Computed values

| crystal | space group | system | method | calculated electronic band gap [eV] |
|---|---|---|---|---|
| Ta2MnFe | P4/mmm | (110) surface, 8.6 Å film | HSE | 0.00 |
| (100) Li2BaGeO4 surface | I-42m, tetragonal | film thickness 13.4 Å | HISS+SOC | 5.30 |